W diffusion along the Σ13 (31-40)[0001] symmetric tilt grain boundary in hcp Ru by RPBE (remark: the same calculation in r2SCAN missed its lab check; may depend on the cell's width) -> minimum activation energy over directions, referenced to bulk diffusion -2.08 eV, ΔQ + E_seg for the direction of lowest activation energy, with ΔQ = Qgb − Q_bulk -2.37 eV